Simulation summary

DFT (PBEsol) predicts that Zr6MnIn2 (P-62m, No. 189) has an atomic volume of 20.7 Å3/atom. SCAN predicts that Mg2ZrRh (F-43m, No. 216) has an average DOS within approximately ±0.4 eV of the Fermi level of 0.842 states/eV per atom. DFT (r2SCAN) gives the RuPdGa2(110) surface (P4/mmm, No. 123) (4.3-Å-thick slab) an average nearest-neighbor distance of 2.596 Å, a separation of the film's two opposite outermost atomic planes of 2.249 Å and a shortest interatomic distance of 2.577 Å. hybrid DFT (HSE06) predicts that strontium replacing potassium (Sr_K) in KYRuH6 (F-43m, No. 216) (1 in every 8 substituted) (remark: doubtful: it includes the strain energy of another functional's geometry) has an energy of substitution of -0.89 eV. r²SCAN+SOC gives the Ca3Pd2Ag(110) surface (P4/mmm, No. 123) (5.0-Å-thick slab) an average DOS within approximately ±0.2 eV of the Fermi level of 0.405 states/eV per atom. DFT (r2SCAN) predicts that the chalcopyrite CdSiSb2(110) surface (4.5-Å-thick slab) has an IP of 5.20 eV. DFT (PBEsol) predicts that the Ra2TeF2(100) surface (I4/mmm, No. 139) (4.4-Å-thick slab) has an electron affinity (EA) of 1.69 eV. DFT (r2SCAN) predicts that a neutral hafnium vacancy (V_Hf) in Hf2InC MAX phase (P6_3/mmc, No. 194) (supercell of 32 atoms) has an average DOS within approximately ±0.4 eV of the Fermi level of 0.399 states/eV per atom. DFT (r2SCAN) gives a neutral selenium vacancy (V_Se) (site 7 of 7) in ordered Cd0.5Zn0.5S0.125Se0.875 (P3m1, No. 156) (supercell of 48 atoms) a mean radial shift ⟨Δr⟩ of the defect's first neighbours (negative if inward) of -0.004 Å and a largest host-atom relaxation distance of 0.912 Å. hybrid DFT (HSE06) predicts that the CsHg2GaSe4(001) surface (I222, No. 23) (9.1-Å-thick slab) has a surface energy γ of 0.09 J/m^2. r²SCAN+rVV10 predicts that the ordered YGa1.5Al1.5(0001) surface (R-3m, No. 166) (9.3-Å-thick slab) has an electron work function of 3.66 eV. MVS predicts that Ag6NiRh2Au3 (Cmmm, No. 65) has a magnetization M of 0.18 μB/atom. DFT (PBEsol) gives a neutral scandium vacancy (V_Sc) in ScAsO3 (R3m, No. 160) (35-atom supercell, elemental reference states) a formation energy of 9.82 eV. DFT (PBEsol) gives a neutral indium vacancy (V_In) (next to 3 Ag, 5 Au and 4 In) in Au5Ag4In3 (Cm, No. 8) (supercell of 36 atoms) an average DOS within approximately ±0.4 eV of the Fermi level of 0.276 states/eV per atom. hybrid DFT (HSE06) gives neutral antisite platinum on the lanthanum sublattice (Pt_La) in LaPt4Zn2Al (R-3m, No. 166) (32-atom supercell, elemental reference states) (remark: doubtful: it includes the strain energy of another functional's geometry) a formation energy of 4.00 eV. DFT (r2SCAN) gives the Pt7Au2(0001) surface (P-31m, No. 162) (13.7-Å-thick slab) an average nearest-neighbor distance of 2.781 Å, a separation of the film's two opposite outermost atomic planes of 11.61 Å and a shortest interatomic distance of 2.746 Å.